Simulation summary

Calculations on a 2D sheet of Sb2SSeTe in No. 6 (2 ML) with PBE+D3(BJ) yield an average nearest-neighbor distance ⟨dNN⟩ of 2.760 Å, a vertical distance between the top and bottom atoms of 16.90 Å and an average layer spacing d_avg of 9.616 Å.

With RPBE, we obtain for AuSb2 in No. 205 a density of states within about 0.4 eV of the Fermi energy of 0.421 states/eV per atom.